CsCaBr3 (space group I4/mcm) / r2SCAN+rVV10 / calculated band gap E_g: 5.29 eV
Pd₃Pt₅ (space group P4/mmm, No. 123) / hybrid DFT (HSE06) / calculated band gap E_g: 0.00 eV
Ta₂MoSe₂S₄ (space group P3m1, No. 156) / hybrid DFT (HSE06) / calculated band gap E_g: 0.00 eV
ordered Mg₀.₅Hg₀.₅Te (space group P3m1, No. 156) / hybrid DFT (HSE06) / calculated band gap E_g: 1.04 eV